Computed values

Crystal & System & Method & Remark & Standard Gibbs energy change (ΔG°, 25 °C) [kJ mol⁻¹] \\
\hline
the aqueous conversion of [Zn(H3SiO4)(H2O)5]⁺ (octahedral, singlet, ligand bound by 1 O, protonated at O ×3) to [Zn(H3SiO4)(H2O)4]⁺ (trigonal bipyramidal, singlet, ligand bound by 1 O, protonated at O ×3) & balanced by liquid water; ligand, in any protonation state: silicate & ωB97M-V/SMD//B3LYP-D4 with no outer waters & not checked against measurements & 6.4 \\
the aqueous conversion of [BiF(H2O)7]²⁺ (dodecahedral, singlet) to [BiF(H2O)6]²⁺ (pentagonal bipyramidal, singlet) & balanced by liquid water & r2SCAN-D4/SMD//B3LYP-D4 with no outer waters & not checked against measurements & 10.3 \\
aqueous conversion of [Ni(C6H15NO3)(H2O)2]²⁺ (octahedral, triplet, ligand bound by 3 alcohol OH and 1 amine N, protonated at coordinated alcohol O ×3) to [Ni(C6H15NO3)(H2O)4]²⁺ (octahedral, triplet, ligand bound by 1 alcohol OH and 1 amine N, protonated at alcohol O ×2 and coordinated alcohol O) & balanced by liquid water; ligand, in any protonation state: triethanolamine & PBE0-D3(BJ)/SMD//B3LYP-D4 with no outer waters & not checked against measurements & 34.1 \\
the aqueous conversion of [Cu(SO4)(H2O)5] (octahedral, doublet, ligand bound by 1 sulfuryl O) to [Cu(SO4)(H2O)3] (square pyramidal, doublet, ligand bound by 2 sulfuryl O) & balanced by liquid water; ligand, in any protonation state: sulfate & r2SCAN-D4/SMD//B3LYP-D4 with no outer waters & not checked against measurements & -1.9 \\